DFT results

[ωB97M-V/SMD//B3LYP-D4 with no outer waters] aqueous [Sn(C6H6O7)(OH)2(H2O)2], distorted octahedral, singlet, ligand bound by 1 alcohol O and 1 carboxyl O, protonated at carboxyl O ×2; ligand, in any protonation state: citrate: ε_HOMO = -10.057 eV, LUMO eigenvalue (state may have diffuse character) = 0.230 eV, solvation energy ΔE_solv in implicit solvent = -233.0 kJ mol⁻¹, dipole moment μ = 15.68 D
[ωB97M-V/SMD//B3LYP-D4 with no outer waters] [TaO(C4H5O4)(OH)2(H2O)2] (solvent: water), distorted octahedral, singlet, ligand bound by 1 carboxyl O, protonated at carboxyl O; ligand, in any protonation state: succinate: ε_HOMO = -10.728 eV, LUMO eigenvalue (state may have diffuse character) = 0.713 eV, solvation energy ΔE_solv in implicit solvent = -189.9 kJ mol⁻¹, dipole moment μ = 13.68 D
[ωB97M-V/SMD//B3LYP-D4 with no outer waters] aqueous [Mo(NH2OH)(H2O)5]³⁺, octahedral, quartet, ligand bound by 1 O on N, protonated at amine N; ligand, in any protonation state: hydroxylamine: ε_HOMO = -9.138 eV, LUMO eigenvalue (state may have diffuse character) = 0.237 eV, solvation energy ΔE_solv in implicit solvent = -1865.0 kJ mol⁻¹, dipole moment in the center-of-mass frame = 6.99 D
[ωB97M-V/SMD//B3LYP-D4 with no outer waters] [WO(OH)3(H2O)2] (solvent: water), distorted O_h, 2S+1 = 2: ε_HOMO = -7.814 eV, LUMO eigenvalue (state may have diffuse character) = 0.632 eV, solvation energy ΔE_solv in implicit solvent = -193.9 kJ mol⁻¹, dipole moment μ = 13.62 D
[ωB97M-V/SMD//B3LYP-D4 with no outer waters] [Co(C4H13N3)(H2O)3]2+ cation in aqueous media, octahedral, quartet, ligand bound by 3 amine N; ligand, in any protonation state: diethylenetriamine: ε_HOMO = -9.308 eV, LUMO eigenvalue (state may have diffuse character) = 0.562 eV, solvation energy ΔE_solv in implicit solvent = -802.1 kJ mol⁻¹, dipole moment in the center-of-mass frame = 4.26 D
[ωB97M-V/SMD//B3LYP-D4 with no outer waters] [Cu(CO3)(H2O)4] (solvent: water), distorted octahedral, doublet, ligand bound by 2 O; ligand, in any protonation state: carbonate: ε_HOMO = -9.392 eV, LUMO eigenvalue (state may have diffuse character) = -0.324 eV, solvation energy ΔE_solv in implicit solvent = -244.2 kJ mol⁻¹, dipole moment μ = 18.10 D
[ωB97M-V/SMD//B3LYP-D4 with no outer waters] [Ni(HPO4)(H2O)5] (solvent: water), octahedral, triplet, ligand bound by 1 phosphoryl O, protonated at phosphoryl O; ligand, in any protonation state: phosphate: ε_HOMO = -9.566 eV, LUMO eigenvalue (state may have diffuse character) = 0.557 eV, solvation energy ΔE_solv in implicit solvent = -284.3 kJ mol⁻¹, dipole moment μ = 21.46 D
[ωB97M-V/SMD//B3LYP-D4 with no outer waters] [Ti(C2H5NO2)(OH)3(H2O)2]⁺(aq), distorted octahedral, singlet, ligand bound by 1 carboxyl O, protonated at amine N; ligand, in any protonation state: glycinate: ε_HOMO = -10.666 eV, LUMO eigenvalue (state may have diffuse character) = 0.275 eV, solvation energy ΔE_solv in implicit solvent = -395.9 kJ mol⁻¹, dipole moment in the center-of-mass frame = 16.82 D